DFT results

PuIr4B4 (space group P42/n) by r²SCAN => density of states at the Fermi energy 0.28 per eV per atom
HfCoSn (space group P-62m, hexagonal) by r²SCAN => density of states at the Fermi energy 0.21 per eV per atom
Sc4Ir5Zn (space group P4/mmm, tetragonal) by r²SCAN => density of states at the Fermi energy 0.22 per eV per atom
In4Sn2Bi5 (space group C2/m) by r2SCAN+rVV10 => density of states at the Fermi energy 0.40 per eV per atom
Ba3Sr3Ca (space group C2/m, monoclinic) by r²SCAN => density of states at the Fermi energy 1.10 per eV per atom
Sr2AgZn4Si3 (space group P-4m2) by r²SCAN => density of states at the Fermi energy 0.30 per eV per atom
Y2Mg3Zn2 (space group C2/m, monoclinic) by r²SCAN => density of states at the Fermi energy 0.74 per eV per atom
La3Al4Ge2 (space group C2/m, monoclinic) by r²SCAN => density of states at the Fermi energy 0.33 per eV per atom
BaPd2InAl (space group P4/nmm, tetragonal) by r²SCAN => density of states at the Fermi energy 0.53 per eV per atom
Sr2MnScSe5 (space group Cmc21, orthorhombic) by r2SCAN+rVV10 => density of states at the Fermi energy 0.22 per eV per atom
AuGeSb (space group C2, monoclinic) by r2SCAN+rVV10 => density of states at the Fermi energy 0.031 per eV per atom
Sr3Zn8Al3 (space group Immm, orthorhombic) by r²SCAN => density of states at the Fermi energy 0.43 per eV per atom
Tm2CoGe2 (space group C2/m, monoclinic) by r²SCAN => density of states at the Fermi energy 0.46 per eV per atom
Mo3Fe (space group Cmmm, orthorhombic) by r²SCAN => density of states at the Fermi energy 0.56 per eV per atom
TiNi9Sb2 (space group P4/mmm, tetragonal) by r²SCAN => density of states at the Fermi energy 0.70 per eV per atom
PdPuOTe2 (space group P4/nmm, tetragonal) by r²SCAN => density of states at the Fermi energy 0.94 per eV per atom
AgGe2Te4 (space group P-42m, tetragonal) by r2SCAN+rVV10 => density of states at the Fermi energy 0.42 per eV per atom
AcNiGa2 (space group Cmmm, orthorhombic) by r²SCAN => density of states at the Fermi energy 0.68 per eV per atom
Ba2Bi4Sb (space group I4/mmm, tetragonal) by r2SCAN+rVV10 => density of states at the Fermi energy 0.62 per eV per atom
ordered La3PSe1.5S0.5 (space group C2/m, monoclinic) by r2SCAN+rVV10 => density of states at the Fermi energy 0.40 per eV per atom
MgHfZn3 (space group Cmcm, orthorhombic) by r²SCAN => density of states at the Fermi energy 0.47 per eV per atom
Ca3PdPt8 (space group R3m, rhombohedral) by r²SCAN => density of states at the Fermi energy 0.42 per eV per atom
La6Bi3As2Te (space group C2/m) by r2SCAN+rVV10 => density of states at the Fermi energy 0.24 per eV per atom
Sr3Ga2Al (space group P21/c, monoclinic) by r²SCAN => density of states at the Fermi energy 0.50 per eV per atom
Nb4Mo2Sn3C3 (space group C2/c) by r²SCAN => density of states at the Fermi energy 0.54 per eV per atom
Ca2Zn3InAl4 (space group P-4m2, tetragonal) by r²SCAN => density of states at the Fermi energy 0.28 per eV per atom
Rh2IrInB (space group P4/mmm, tetragonal) by r²SCAN => density of states at the Fermi energy 0.60 per eV per atom
ScZr2In (space group Cmcm, orthorhombic) by r²SCAN => density of states at the Fermi energy 0.76 per eV per atom
SrCa2AgN (space group P4/mmm, tetragonal) by r2SCAN+rVV10 => density of states at the Fermi energy 0.53 per eV per atom
CrFe2Pd8 (space group C2/m) by r²SCAN => density of states at the Fermi energy 0.54 per eV per atom
Y3Ga11 (space group Immm, orthorhombic) by r²SCAN => density of states at the Fermi energy 0.25 per eV per atom
LaSc4Te6 (space group Cmcm, orthorhombic) by r2SCAN+rVV10 => density of states at the Fermi energy 0.50 per eV per atom